HSE gives the (100) surface of tetragonal Na3SbS4 in P-421c (10.6 Å film) a calculated smallest direct gap of 3.296 eV.

GGA-PBEsol gives Ba4As2O in I4mm a calculated smallest direct gap of 0.558 eV.

HISS gives the GeSi3 (1 0 0) surface in Pmmn (5.8 Å thick hydrogen-passivated film) a calculated smallest direct gap of 2.481 eV.

HSE gives Ca3SnSe4 in P4/mmm a calculated smallest direct gap of 0.706 eV.